Computed values

[DFT-r2SCAN] Mn2N in Pbcn, no. 60, FM ordering: density of states within about 0.4 eV of the Fermi energy = 0.474 states/eV per atom, spin polarisation in the vicinity of the Fermi level = -3.93 %, maximum local spin moment = 2.678 Bohr magnetons; vs measured: Mn2N (orthorhombic, Pbcn): ordered moment = 1.6 μB (for Mn, 120 K)
[DFT-r2SCAN] AsB3Ga5N7 in P3m1, no. 156: density of states within about 0.4 eV of the Fermi energy = 0.075 states/eV per atom
[DFT-PBEsol] Co9FeTi2 in P4/mmm, no. 123: density of states within about 0.4 eV of the Fermi energy = 1.292 states/eV per atom, spin polarisation in the vicinity of the Fermi level = -30.69 %, VRH shear modulus G = 101.2 GPa, aggregate Young's modulus Y (VRH) = 236.6 GPa, elastic stiffness constant C11 = 201.0 GPa, elastic stiffness constant C12 = 71.15 GPa
[DFT-HSE06] Cu3PtRuTa in Cm, no. 8, ordered, space group Cm, 33% unlike pairs: density of states within about 0.4 eV of the Fermi energy = 0.447 states/eV per atom
[rMS-RPBEl] RuCo3Ni4Ge4 in P3m1: density of states within about 0.4 eV of the Fermi energy = 0.671 states/eV per atom, spin polarisation in the vicinity of the Fermi level = -18.13 %, maximum local spin moment = 1.113 Bohr magnetons
[DFT-r2SCAN] HfTi3Se8 in C2/m, at 0.5 GPa: density of states within about 0.4 eV of the Fermi energy = 0.200 states/eV per atom
[r2SCAN+SOC] Ga5Ir2 in C2/c, no. 15, uniaxially strained by -2% along [010]: density of states within about 0.4 eV of the Fermi energy = 0.173 states/eV per atom
[DFT-HSE06] HfIrSi in Pnma, no. 62: density of states within about 0.4 eV of the Fermi energy = 0.408 states/eV per atom, VRH shear modulus G = 125.1 GPa, aggregate Young's modulus Y (VRH) = 317.9 GPa, Poisson's ratio (Voigt–Reuss–Hill average) = 0.270, polycrystalline longitudinal sound velocity = 5.306 km/s, transverse sound velocity vt of the polycrystalline aggregate = 2.978 km/s
[DFT-r2SCAN] CoRh6Ni in I4/mmm: density of states within about 0.4 eV of the Fermi energy = 1.252 states/eV per atom, spin polarisation in the vicinity of the Fermi level = -10.90 %, maximum local spin moment = 2.177 Bohr magnetons
[vdW-DF] Co8TiW3 in P3m1, no. 156: density of states within about 0.4 eV of the Fermi energy = 1.482 states/eV per atom, spin polarisation in the vicinity of the Fermi level = -0.33 %, maximum local spin moment = 0.031 Bohr magnetons
[DFT (LDA)] SrMoFeP2 in I-4m2, spins 120° spiral: density of states within about 0.4 eV of the Fermi energy = 0.796 states/eV per atom, maximum local spin moment = 1.270 Bohr magnetons, energy difference E − E(ferromagnetic start) = -3.641 meV per Fe atom
[DFT-HSE06] As4Zr3 in I-43d, no. 220: density of states within about 0.4 eV of the Fermi energy = 0.144 states/eV per atom